Computed values

compound; symmetry; theory; shear modulus [GPa]; Young's modulus [GPa]
TiGeTe; #129; DFT (r2SCAN); 32; 76
Mg2CrNb2O8; #14; r²SCAN+U; 57; 147
Sc7B8O3; #164; DFT (r2SCAN); 174; 399
SrCaScInTe4; P2/m; DFT (r2SCAN); 22; 55
GeSi2P4; #121; DFT (r2SCAN); 52; 123
Be2SiP2S; #119; DFT (r2SCAN); 73; 176
RbTlIn2Se4; #97; r²SCAN+rVV10; 17; 42
MnBe; Pm-3m; DFT (PBEsol); 100; 250
BaLa2ZnS5; #140; DFT (r2SCAN); 35; 88
Li4ON2; #44; DFT (r2SCAN); 46; 110
In2PS; P-6m2; DFT (r2SCAN); 25; 68
Li6CuV2O6F3; #2; r²SCAN+U; 65; 161
SbAs3O6; Pc; DFT (r2SCAN); 10; 25
YZr3MoTc7; #156; DFT (r2SCAN); 25; 73
Ta2Ru4CdSn; #141; r²SCAN+rVV10; 123; 316
YRhTe; #216; r²SCAN+rVV10; 50; 131